HfO2 [Pca21], Sr on Hf's site next to Ti on Hf's site, in its lowest form at each charge | r2SCAN meta-GGA (remark: the pair may not be bound; not checked against measurements) | relaxation volume (charge -4, Fermi level at the valence band top): 19.7 Å³ | relaxation volume (charge -4, Fermi level at the conduction band bottom): 12.6 Å³
Ge-I, carbon-vacancy pair (C_Ge–V_Ge), minimum-energy configuration at every charge state | HSE06 hybrid DFT (remark: the spin is unsure) | relaxation volume (charge -1, Fermi level at the valence band top): -31.4 Å³ | relaxation volume (charge -1, Fermi level at the conduction band bottom): -39.6 Å³ | slope of the formation energy with tensile biaxial strain in the (001) plane (charge -1, Fermi level at the valence band top): 185 meV/% | slope of the formation energy with tensile strain under uniaxial stress along [110] (charge -1, Fermi level at the valence band top, minimum over orientations): 40 meV/% | slope of the formation energy with tensile strain under uniaxial stress along [110] (charge -1, Fermi level at the valence band top, maximum over orientations): 141 meV/%
MoC [P-6m2, no. 187], F trapped at a vacancy of C, F coordination: 6 Mo + 8 C | r2SCAN meta-GGA (remark: rough, from a coarse k-mesh) | relaxation volume: 2.2 Å³
bixbyite Y2O3, germanium-nitrogen pair (Ge_Y–N_O), minimum-energy configuration at every charge state | HSE06 hybrid DFT (remark: not checked against measurements) | relaxation volume (charge -2, Fermi level at the valence band top): 11.4 Å³ | relaxation volume (charge -2, Fermi level at the conduction band bottom): 2.1 Å³ | slope of the formation energy with tensile biaxial strain in the (001) plane (charge -2, Fermi level at the valence band top, minimum over orientations): -116 meV/% | slope of the formation energy with tensile biaxial strain in the (001) plane (charge -2, Fermi level at the valence band top, maximum over orientations): -101 meV/% | slope of the formation energy with tensile strain under uniaxial stress along [110] (charge -2, Fermi level at the valence band top, minimum over orientations): -70 meV/% | slope of the formation energy with tensile strain under uniaxial stress along [110] (charge -2, Fermi level at the valence band top, maximum over orientations): -16 meV/%
zinc blende GaP, cadmium-cadmium pair (Cd_Ga–Cd_Ga), minimum-energy configuration at every charge state | r2SCAN meta-GGA (remark: not checked against measurements) | relaxation volume (charge -1, Fermi level at the valence band top): 17.5 Å³ | relaxation volume (charge -1, Fermi level at the conduction band bottom): 20.6 Å³ | slope of the formation energy with tensile biaxial strain in the (001) plane (charge -1, Fermi level at the valence band top, minimum over orientations): -132 meV/% | slope of the formation energy with tensile biaxial strain in the (001) plane (charge -1, Fermi level at the valence band top, maximum over orientations): -67 meV/% | slope of the formation energy with tensile strain under uniaxial stress along [110] (charge -1, Fermi level at the valence band top, minimum over orientations): -75 meV/% | slope of the formation energy with tensile strain under uniaxial stress along [110] (charge -1, Fermi level at the valence band top, maximum over orientations): 10 meV/%
alpha-GaN, indium-gallium pair (In_Ga–Ga_i), minimum-energy configuration at every charge state | r2SCAN meta-GGA (remark: not checked against measurements) | relaxation volume (charge +1, Fermi level at the valence band top): 27.2 Å³ | relaxation volume (charge +1, Fermi level at the conduction band bottom): 32.9 Å³ | slope of the formation energy with tensile biaxial strain in the (001) plane (charge +1, Fermi level at the valence band top): -327 meV/% | slope of the formation energy with tensile strain under uniaxial stress along [100] (charge +1, Fermi level at the valence band top, minimum over orientations): -158 meV/% | slope of the formation energy with tensile strain under uniaxial stress along [100] (charge +1, Fermi level at the valence band top, maximum over orientations): -79 meV/%
cassiterite (SnO2), indium-niobium pair (In_Sn–Nb_Sn), minimum-energy configuration at every charge state | HSE06 hybrid DFT (remark: not checked against measurements) | relaxation volume (charge +1, Fermi level at the valence band top): 3.0 Å³ | relaxation volume (charge +1, Fermi level at the conduction band bottom): 11.8 Å³
cubic Sc2O3 [Ia-3], interstitial Ag, in the lowest form on its migration path | DFT (PBEsol) (remark: a rival form or path lies close; not checked against measurements) | relaxation volume (charge +1, Fermi level at the valence band top): 14.2 Å³ | relaxation volume (charge +1, Fermi level at the conduction band bottom): 15.2 Å³
wurtzite BeO [P63mc, no. 186], lithium-vacancy pair (Li_Be–V_O), minimum-energy configuration at every charge state | r2SCAN meta-GGA (remark: not checked against measurements) | relaxation volume (charge 0): 4.1 Å³ | slope of the formation energy with tensile biaxial strain in the (001) plane (charge 0): -101 meV/% | slope of the formation energy with tensile strain under uniaxial stress along [100] (charge 0, minimum over orientations): -46 meV/% | slope of the formation energy with tensile strain under uniaxial stress along [100] (charge 0, maximum over orientations): -34 meV/%
zinc-blende AlAs [F-43m], interstitial Ag, in the lowest form on its migration path | HSE06 hybrid DFT (remark: a rival form or path lies close; not checked against measurements) | relaxation volume (charge +1, Fermi level at the valence band top): 13.6 Å³ | relaxation volume (charge +1, Fermi level at the conduction band bottom): 10.2 Å³
Nb [Im-3m, no. 229], chromium-vacancy pair (Cr_Nb–V_Nb), at the energy minimum of the migration path | DFT (PBEsol) (remark: this method missed its lab check) | relaxation volume: -14.3 Å³
diamond (C), sulfur-hydrogen pair (S_C–H_i), minimum-energy configuration at every charge state | HSE06 hybrid DFT | relaxation volume (charge -1, Fermi level at the valence band top): 11.2 Å³ | relaxation volume (charge -1, Fermi level at the conduction band bottom): 10.4 Å³ | slope of the formation energy with tensile biaxial strain in the (001) plane (charge -1, Fermi level at the valence band top, minimum over orientations): -715 meV/% | slope of the formation energy with tensile biaxial strain in the (001) plane (charge -1, Fermi level at the valence band top, maximum over orientations): -514 meV/% | slope of the formation energy with tensile strain under uniaxial stress along [110] (charge -1, Fermi level at the valence band top, minimum over orientations): -604 meV/% | slope of the formation energy with tensile strain under uniaxial stress along [110] (charge -1, Fermi level at the valence band top, maximum over orientations): -104 meV/%
3C-SiC, interstitial potassium, at the energy minimum of the migration path | HSE06 hybrid DFT (remark: not checked against measurements) | relaxation volume (charge +1, Fermi level at the valence band top): 19.5 Å³ | relaxation volume (charge +1, Fermi level at the conduction band bottom): 19.1 Å³
α-Al2O3 [R-3c], La on Al's site next to Y on Al's site, in its lowest form at each charge | DD-r2SCAN (remark: not checked against measurements) | relaxation volume (charge +2, Fermi level at the valence band top): 31.4 Å³ | relaxation volume (charge +2, Fermi level at the conduction band bottom): 47.5 Å³
rock salt MgO, gallium-lithium pair (Ga_Mg–Li_Mg), minimum-energy configuration at every charge state | HSE06 hybrid DFT (remark: the pair may not be bound; not checked against measurements) | relaxation volume (charge -2, Fermi level at the valence band top): 16.5 Å³ | relaxation volume (charge -2, Fermi level at the conduction band bottom): -4.2 Å³ | slope of the formation energy with tensile biaxial strain in the (001) plane (charge -2, Fermi level at the valence band top, minimum over orientations): -234 meV/% | slope of the formation energy with tensile biaxial strain in the (001) plane (charge -2, Fermi level at the valence band top, maximum over orientations): -232 meV/% | slope of the formation energy with tensile strain under uniaxial stress along [110] (charge -2, Fermi level at the valence band top, minimum over orientations): -119 meV/% | slope of the formation energy with tensile strain under uniaxial stress along [110] (charge -2, Fermi level at the valence band top, maximum over orientations): -102 meV/%
rhombohedral LaAlO3 [R-3c], interstitial vanadium (V, which isn't a vacancy), in the lowest form on its migration path | r2SCAN meta-GGA (remark: rough, as the host's stress is far from linear; a rival form or path lies close; not checked against measurements) | relaxation volume (charge +2, Fermi level at the valence band top): 19.1 Å³ | relaxation volume (charge +2, Fermi level at the conduction band bottom): 17.2 Å³
zinc blende ZnS, interstitial platinum, at the energy minimum of the migration path | DFT (PBEsol) (remark: not checked against measurements) | relaxation volume (charge 0): 21.4 Å³
rutile GeO2 [P42/mnm], Rh on Ge's site, in its lowest form at each charge | HSE06 hybrid DFT (remark: not checked against measurements) | relaxation volume (charge +1, Fermi level at the valence band top): 3.3 Å³ | relaxation volume (charge +1, Fermi level at the conduction band bottom): 11.8 Å³
monoclinic ZrO2, nitrogen-strontium pair (N_O–Sr_Zr), minimum-energy configuration at every charge state | r2SCAN meta-GGA (remark: not checked against measurements) | relaxation volume (charge +3, Fermi level at the valence band top): 13.7 Å³ | relaxation volume (charge +3, Fermi level at the conduction band bottom): 14.1 Å³ | slope of the formation energy with tensile biaxial strain in the (001) plane (charge +3, Fermi level at the valence band top): -203 meV/% | slope of the formation energy with tensile strain under uniaxial stress along [100] (charge +3, Fermi level at the valence band top): -41 meV/%
zinc blende InP [F-43m, no. 216], substitutional gold impurity at the indium site, minimum-energy configuration at every charge state | HSE06 hybrid DFT | relaxation volume (charge -1, Fermi level at the valence band top): -8.1 Å³ | relaxation volume (charge -1, Fermi level at the conduction band bottom): -22.2 Å³ | slope of the formation energy with tensile biaxial strain in the (001) plane (charge -1, Fermi level at the valence band top, minimum over orientations): -36 meV/% | slope of the formation energy with tensile biaxial strain in the (001) plane (charge -1, Fermi level at the valence band top, maximum over orientations): 67 meV/% | slope of the formation energy with tensile strain under uniaxial stress along [110] (charge -1, Fermi level at the valence band top, minimum over orientations): -18 meV/% | slope of the formation energy with tensile strain under uniaxial stress along [110] (charge -1, Fermi level at the valence band top, maximum over orientations): 33 meV/%
diamond cubic Si [Fd-3m, no. 227], selenium-selenium pair (Se_Si–Se_Si), minimum-energy configuration at every charge state | r2SCAN meta-GGA | relaxation volume (charge +2, Fermi level at the valence band top): 12.2 Å³ | relaxation volume (charge +2, Fermi level at the conduction band bottom): 6.5 Å³ | slope of the formation energy with tensile biaxial strain in the (001) plane (charge +2, Fermi level at the valence band top): -93 meV/% | slope of the formation energy with tensile strain under uniaxial stress along [110] (charge +2, Fermi level at the valence band top, minimum over orientations): -103 meV/% | slope of the formation energy with tensile strain under uniaxial stress along [110] (charge +2, Fermi level at the valence band top, maximum over orientations): 15 meV/%
β-Ga2O3 [C2/m, no. 12], germanium-zinc pair (Ge_Ga–Zn_Ga), minimum-energy configuration at every charge state | HSE06 hybrid DFT (remark: the pair may not be bound; not checked against measurements) | relaxation volume (charge +2, Fermi level at the valence band top): 4.7 Å³ | relaxation volume (charge +2, Fermi level at the conduction band bottom): 19.5 Å³
ordered Hf0.5Zr0.5O2 [Pc, no. 7], fluorine-lanthanum pair (F_O–La_Hf), ordered alloy, lowest-energy configuration for each charge state | HSE06 hybrid DFT (remark: not checked against measurements) | relaxation volume (charge 0): 13.7 Å³ | slope of the formation energy with tensile biaxial strain in the (001) plane (charge 0): -251 meV/% | slope of the formation energy with tensile strain under uniaxial stress along [100] (charge 0): -67 meV/%
alpha-quartz SiO2 [P3221], P on Si's site next to S on O's site, in its lowest form at each charge | DD-r2SCAN (remark: not checked against measurements) | relaxation volume (charge +1, Fermi level at the valence band top): 8.8 Å³ | relaxation volume (charge +1, Fermi level at the conduction band bottom): 29.5 Å³ | slope of the formation energy with tensile biaxial strain in the (001) plane (charge +1, Fermi level at the valence band top): -35 meV/% | slope of the formation energy with tensile strain under uniaxial stress along [100] (charge +1, Fermi level at the valence band top, minimum over orientations): -37 meV/% | slope of the formation energy with tensile strain under uniaxial stress along [100] (charge +1, Fermi level at the valence band top, maximum over orientations): 15 meV/%
A-La2O3, yttrium-yttrium pair (Y_La–Y_La), minimum-energy configuration at every charge state | r2SCAN meta-GGA (remark: not checked against measurements) | relaxation volume (charge +1, Fermi level at the valence band top): -11.4 Å³ | relaxation volume (charge +1, Fermi level at the conduction band bottom): -11.1 Å³
hafnon (HfSiO4), silicon-vacancy pair (Si_Hf–V_O), minimum-energy configuration at every charge state | r2SCAN meta-GGA (remark: not checked against measurements) | relaxation volume (charge +2, Fermi level at the valence band top): -10.5 Å³ | relaxation volume (charge +2, Fermi level at the conduction band bottom): -2.6 Å³ | slope of the formation energy with tensile biaxial strain in the (001) plane (charge +2, Fermi level at the valence band top): 388 meV/% | slope of the formation energy with tensile strain under uniaxial stress along [100] (charge +2, Fermi level at the valence band top, minimum over orientations): 70 meV/% | slope of the formation energy with tensile strain under uniaxial stress along [100] (charge +2, Fermi level at the valence band top, maximum over orientations): 298 meV/%
Ni2Al3 [P-3m1, no. 164], F at a vacancy of Ni near Ni on Al's site, substituting one 2d Al atom | r2SCAN meta-GGA (remark: another form has nearly the same energy) | relaxation volume (180-site supercell): 1.3 Å³ | distance from the defect atom to the nearest Al atom: 1.77 Å | Bader charge of the F defect atom: -1.04 e
HfN [Fm-3m, no. 225], Br_i diffusion, in its equilibrium configuration Br kicks out a host N and occupies its site, at the rate-limiting transition state for 3D diffusion, Br coordinated by 4 N and 4 Hf, host N displaced off-lattice | r2SCAN meta-GGA (remark: rough, from a coarse k-mesh) | relaxation volume: 33.3 Å³
2H-AlN, calcium-hafnium pair (Ca_Al–Hf_Al), minimum-energy configuration at every charge state | r2SCAN meta-GGA (remark: not checked against measurements) | relaxation volume (charge -1, Fermi level at the valence band top): 21.8 Å³ | relaxation volume (charge -1, Fermi level at the conduction band bottom): 15.1 Å³ | slope of the formation energy with tensile biaxial strain in the (001) plane (charge -1, Fermi level at the valence band top): -623 meV/% | slope of the formation energy with tensile strain under uniaxial stress along [100] (charge -1, Fermi level at the valence band top, minimum over orientations): -226 meV/% | slope of the formation energy with tensile strain under uniaxial stress along [100] (charge -1, Fermi level at the valence band top, maximum over orientations): -214 meV/%
cubic GaAs, carbon-gallium pair (C_As–Ga_As), minimum-energy configuration at every charge state | HSEsol (remark: the spin is unsure) | relaxation volume (charge +1, Fermi level at the valence band top): -15.7 Å³ | relaxation volume (charge +1, Fermi level at the conduction band bottom): 1.9 Å³ | slope of the formation energy with tensile biaxial strain in the (001) plane (charge +1, Fermi level at the valence band top, minimum over orientations): 51 meV/% | slope of the formation energy with tensile biaxial strain in the (001) plane (charge +1, Fermi level at the valence band top, maximum over orientations): 102 meV/% | slope of the formation energy with tensile strain under uniaxial stress along [110] (charge +1, Fermi level at the valence band top, minimum over orientations): -24 meV/% | slope of the formation energy with tensile strain under uniaxial stress along [110] (charge +1, Fermi level at the valence band top, maximum over orientations): 74 meV/%
wurtzite ZnO, lithium-tin pair (Li_Zn–Sn_Zn), minimum-energy configuration at every charge state | DD-r2SCAN (remark: not checked against measurements) | relaxation volume (charge +1, Fermi level at the valence band top): 6.7 Å³ | relaxation volume (charge +1, Fermi level at the conduction band bottom): 9.2 Å³ | slope of the formation energy with tensile biaxial strain in the (001) plane (charge +1, Fermi level at the valence band top): -167 meV/% | slope of the formation energy with tensile strain under uniaxial stress along [100] (charge +1, Fermi level at the valence band top, minimum over orientations): -46 meV/% | slope of the formation energy with tensile strain under uniaxial stress along [100] (charge +1, Fermi level at the valence band top, maximum over orientations): -45 meV/%
bixbyite In2O3, substitutional silver impurity at the indium site, minimum-energy configuration at every charge state | DD-r2SCAN (remark: not checked against measurements) | relaxation volume (charge 0): 0.8 Å³ | slope of the formation energy with tensile biaxial strain in the (001) plane (charge 0, minimum over orientations): -39 meV/% | slope of the formation energy with tensile biaxial strain in the (001) plane (charge 0, maximum over orientations): 11 meV/% | slope of the formation energy with tensile strain under uniaxial stress along [110] (charge 0, minimum over orientations): -59 meV/% | slope of the formation energy with tensile strain under uniaxial stress along [110] (charge 0, maximum over orientations): 67 meV/%